{"compound": "MgPbF6", "space_group": "Fm-3m", "method": "WC", "computed band gap [eV]": 3.08}
{"compound": "ZnInGaSe2STe", "space_group": "P1", "method": "PET-OMAD-S+D3(BJ) (machine-learned potential)", "Hill-averaged shear modulus GH [GPa]": 22.46, "E_VRH [GPa]": 56.97, "ω_max(Γ) of the simulation cell [cm^-1]": 319.1, "excess enthalpy over a mechanical mixture of P1 ZnInGaSe3Te and P1 ZnInGaS3Te [meV/atom]": 1.278, "VRH Poisson's ratio": 0.268, "polycrystalline longitudinal sound velocity [km s⁻¹]": 3.616}
{"compound": "MgTiRhGa", "space_group": "F-43m", "method": "PBEsol", "mean atomic volume [Å3/atom]": 14.7}
{"compound": "CoAl2", "space_group": "Fm-3m", "system": "in the PtAl2 lattice", "method": "vdW-DF-C09", "lowest zone-centre optic mode frequency (negative when imaginary) [cm^-1]": 179.2}
{"compound": "HfZr2SSe5", "space_group": "Cm", "method": "evGW0@PBEsol", "computed band gap [eV]": 1.34}
{"compound": "MgRuIrSn", "space_group": "F-43m", "method": "r²SCAN", "density of electronic states g(E) within roughly 0.2 eV on either side of the Fermi level [states/eV per atom]": 0.309, "mean carrier speed at the Fermi energy [10⁵ m/s]": 8.147, "orientationally averaged unscreened plasma frequency [eV]": 5.991, "product of resistivity and electron mean free path, averaged over directions [10⁻¹⁶ Ω m²]": 11.98}
{"compound": "Sc2TeSe", "space_group": "R3m", "method": "PBEsol", "computed band gap [eV]": 0.00}
{"compound": "MgLiCuZn", "space_group": "F-43m", "method": "LDA", "ΔEf [eV atom⁻¹]": -0.06}